Calculated properties

At the BEEF-vdW on rev-vdW-DF2 geometries level, an ordered monolayer of the carboxylic acid C9H18O2 (R-COOH → RCOO* + ½ H2, R = octyl) on bare Re(0001) (5.08 molecules per nm², 1 per cell) (remark: not checked against measurements) shows a reaction energy per molecule (from the uncoated surface and the gas, negative if favourable) of -1.65 eV and a work function of the uncoated surface of 5.22 eV.
At the BEEF-vdW on rev-vdW-DF2 geometries level, an ordered monolayer of the sulfonic acid C6H6O3S (R-SO3H → RSO3* + ½ H2, R = phenyl) on unmodified iridium (111) (coverage 5.24 molecules nm⁻², 2 per surface cell) (remark: not checked against measurements; a thicker slab probably binds a little more strongly) shows a reaction energy per molecule (from the uncoated surface and the gas, negative if favourable) of -0.47 eV.
At the rev-vdW-DF2 level, an ordered monolayer of the phosphonic acid C18H39O3P (R-PO(OH)2 → RPO3* + H2, R = octadecyl) on unmodified platinum (111) (coverage 4.28 molecules nm⁻², 2 per surface cell) (remark: not checked against measurements) shows a reaction energy per molecule (from the uncoated surface and the gas, negative if favourable) of -1.32 eV, a reaction energy per area (from the uncoated surface and the gas, negative if favourable) of -5.6 eV/nm² and a work function of the uncoated surface of 5.98 eV.
According to r²SCAN+rVV10 on rev-vdW-DF2 geometries, an ordered monolayer of the thiol C4H10S (R-SH → RS* + ½ H2, R = butyl) on unmodified palladium (111) (coverage 3.81 molecules nm⁻², 1 per surface cell) (remark: not checked against measurements; r2SCAN+rVV10's magnetism here may be an artefact) has a reaction energy per molecule (from the uncoated surface and the gas, negative if favourable) of -2.10 eV and a work function of the uncoated surface of 5.35 eV.
According to BEEF-vdW on rev-vdW-DF2 geometries, an ordered monolayer of the thiol C8H18S (R-SH → RS* + H*, R = octyl, H* on a surface anion) on clean (100) facet of MgO (coverage 3.79 molecules nm⁻², 1 per surface cell) (remark: not checked against measurements; protons moved, so the layer isn't quite the equation's product) has a reaction energy per molecule (from the uncoated surface and the gas, negative if favourable) of -0.84 eV.
At the optB88-vdW on rev-vdW-DF2 geometries level, an ordered monolayer of the sulfonic acid C12H26O3S (R-SO3H → RSO3* + H*, R = dodecyl, H* on a surface anion) on bare tetragonal SrTiO3(001), TiO2-ended (3.3 molecules per nm², 1 per cell) (remark: not checked against measurements) shows a reaction energy per molecule (from the uncoated surface and the gas, negative if favourable) of -4.20 eV.
According to r²SCAN+rVV10 on rev-vdW-DF2 geometries, an ordered monolayer of C6H6O (R-OH → RO* + ½ H2, R = phenyl) on unmodified ruthenium (0001) (coverage 4.54 molecules nm⁻², 2 per surface cell) (remark: not checked against measurements) has a reaction energy per molecule (from the uncoated surface and the gas, negative if favourable) of -1.19 eV and a work function of the uncoated surface of 5.16 eV.
According to r²SCAN+rVV10 on rev-vdW-DF2 geometries, an ordered monolayer of the sulfonic acid C8H18O3S (R-SO3H → RSO3* + ½ H2, R = octyl) on unmodified aluminum (111) (coverage 3.63 molecules nm⁻², 1 per surface cell) (remark: not checked against measurements; a thicker slab binds a little more weakly) has a reaction energy per molecule (from the uncoated surface and the gas, negative if favourable) of -2.75 eV.
According to BEEF-vdW on rev-vdW-DF2 geometries, an ordered monolayer of the carboxylic acid C9H18O2 (R-COOH → RCOO* + H*, R = octyl, H* on a surface anion) on rutile GeO<sub>2</sub>, clean (110) surface (coverage 4.2 molecules nm⁻², 3 per surface cell) (remark: not checked against measurements; sensitive to the slab's thickness; protons moved, so the layer isn't quite the equation's product) has a reaction energy per molecule (from the uncoated surface and the gas, negative if favourable) of -1.62 eV.
At the r²SCAN+rVV10 on rev-vdW-DF2 geometries level, an ordered monolayer of the thiol C10H5F17S (R-SH → RS* + ½ H2, R = 1H,1H,2H,2H-perfluorodecyl) on clean (100) facet of TiC (coverage 3.06 molecules nm⁻², 2 per surface cell) (remark: not checked against measurements) shows a reaction energy per molecule (from the uncoated surface and the gas, negative if favourable) of -1.63 eV and a work function of the uncoated surface of 4.55 eV.
At the rev-vdW-DF2 level, an ordered monolayer of the thiol C6H5F9S (R-SH → RS* + ½ H2, R = 1H,1H,2H,2H-perfluorohexyl) on bare Ta(110) (2.61 molecules per nm², 1 per cell) (remark: not checked against measurements) shows a reaction energy per molecule (from the uncoated surface and the gas, negative if favourable) of -3.32 eV, a reaction energy per area (from the uncoated surface and the gas, negative if favourable) of -8.7 eV/nm² and a work function of the uncoated surface of 5.02 eV.
At the r²SCAN+rVV10 on rev-vdW-DF2 geometries level, an ordered monolayer of the alkyne C12H5F17 (R-C≡CH → RCC* + ½ H2, R = 1H,1H,2H,2H-perfluorodecyl) on unmodified rhodium (111) (coverage 2.3 molecules nm⁻², 1 per surface cell) (remark: not checked against measurements) shows a reaction energy per molecule (from the uncoated surface and the gas, negative if favourable) of -3.10 eV and a work function of the uncoated surface of 5.24 eV.
At the BEEF-vdW on rev-vdW-DF2 geometries level, an ordered monolayer of the phosphonic acid C6H7O3P (R-PO(OH)2 → RPO3H* + ½ H2, R = phenyl) on bare WC(0001), ending in W (coverage 4.55 molecules nm⁻², 2 per surface cell) (remark: not checked against measurements) shows a reaction energy per molecule (from the uncoated surface and the gas, negative if favourable) of -2.69 eV and a work function of the uncoated surface of 5.11 eV.
According to rev-vdW-DF2, an ordered monolayer of the thiol C7H8S (R-SH → RS* + ½ H2, R = benzyl) on unmodified copper (100) (coverage 3.94 molecules nm⁻², 2 per surface cell) (remark: not checked against measurements; without the metal adatoms that real thiolates bind) has a reaction energy per molecule (from the uncoated surface and the gas, negative if favourable) of -1.85 eV and a reaction energy per area (from the uncoated surface and the gas, negative if favourable) of -7.3 eV/nm².
According to rev-vdW-DF2, an ordered monolayer of the amine C6H7N (R-NH2 → RNH2*, R = phenyl) on clean (110) facet of NiAl (coverage 4.33 molecules nm⁻², 2 per surface cell) (remark: not checked against measurements) has a reaction energy per molecule (from the uncoated surface and the gas, negative if favourable) of -0.90 eV, a reaction energy per area (from the uncoated surface and the gas, negative if favourable) of -3.9 eV/nm² and a work function of the uncoated surface of 4.92 eV.
At the optB88-vdW on rev-vdW-DF2 geometries level, an ordered monolayer of the thiol C11H25NS (R-SH → RS* + H*, R = 11-aminoundecyl, H* on a surface anion) on clean (10-10) facet of GaN (coverage 2.43 molecules nm⁻², 2 per surface cell) (remark: not checked against measurements) shows a reaction energy per molecule (from the uncoated surface and the gas, negative if favourable) of -4.02 eV.